First-principles data

Q: What does PBEsol on HSE06 geometries give for As on Ga's site next to a vacancy of Ga in zinc-blende GaAs (F-43m) (charge -2, spin 1/2, about Cs symmetry)?
A: The sum of As atomic spin populations is 0.78 electrons and the sum of Ga atomic spin populations is 0.22 electrons.